Simulation summary

wurtzite aluminum nitride, complex of a nitrogen interstitial and yttrium replacing aluminum, charge 0, spin 1/2, about Cs symmetry, nucleus: Al with 4 N at 1.90 to 1.92 Å, 2.96 Å from the atom with the most spin
functional: r2SCAN on HSE06 geometries
remark: the isotropic part lacks core polarization
isotropic hyperfine parameter a for ²⁷Al: -2.23 MHz
b(²⁷Al) = (A∥ − A_iso)/2: 0.44 MHz

α-aluminum oxide in R-3c, complex of yttrium replacing aluminum and fluorine replacing oxygen, charge 0, spin 1/2, about C1 symmetry, nucleus: Al with 6 O at 1.77 to 2.00 Å, 3.6 Å from the atom with the most spin
functional: DFT-HSE06
remark: this charge is never the stable one; the isotropic part lacks core polarization
isotropic hyperfine parameter a for ²⁷Al: 30.3 MHz
b(²⁷Al) = (A∥ − A_iso)/2: 1.41 MHz